First-principles data

trigonal TiSn3S4Se4 [P3m1, no. 156], ε_biax = +1.5% in the (0001) plane by PBE+D3(BJ) => computed band gap 0.16 eV
hexagonal NaZnCO3F [P-6m2, no. 187] by GW (G0W0 from PBE) => computed band gap 4.54 eV
rhombohedral AgSbBr4 [R-3m, no. 166] by DFT (LDA) => computed band gap 0.00 eV
rhombohedral BiSbS3 [R3m, no. 160], with the lattice vectors of BiSbSe3 by PBEsol+D3(BJ) => computed band gap 0.38 eV
InAl3N4 [Pm] by DFT (LDA) => computed band gap 2.15 eV
orthorhombic LaAs3O9 [C222_1, no. 20], with the lattice vectors of LaP3O9 by DFT-r2SCAN => computed band gap 3.73 eV
tetragonal Li4SrTe2Br2 [P4/mmm, no. 123], with the lattice vectors of Li4SrSe2Br2 by PBE+D3(BJ) => computed band gap 2.46 eV
InSbSeTe2, two-dimensional (2D) nanosheet by DFT-HSE06 => computed band gap 1.07 eV
monoclinic NbWS4 [Cm, no. 8], ε_biax = +1.2% in the (100) plane by DFT-PBEsol => computed band gap 0.00 eV
tetragonal Cr3NbN4 [P4/mmm, no. 123], with the lattice vectors of Ti3NbN4 by DFT-PBEsol => computed band gap 0.00 eV
tetragonal H4ScNF4 [I4/mcm, no. 140] by r2SCAN+D3(BJ) => computed band gap 6.78 eV
rhombohedral ordered Sc2Se0.5Te2.5 [R-3m, no. 166] by optB88-vdW => computed band gap 0.29 eV